Simulation summary

We ran r²SCAN+SOC on BaAg2ZnSi (Imm2) and found that its formation energy per atom is -0.18 eV atom⁻¹.

We ran MACE-MPA-0 (machine-learned potential) on Cu3 V1 (#194) (remark: not the ground state) and found that its formation energy per atom is 0.17 eV atom⁻¹.

When Au1 Cl4 Cs5 (#12) is calculated with r²SCAN-L, the calculated E_g is 3.65 eV.

When NaTaS3 (Pnma) (at 3 GPa) is calculated with PET-OMat-S (machine-learned potential), the atomic volume is 20.0 Å3/atom.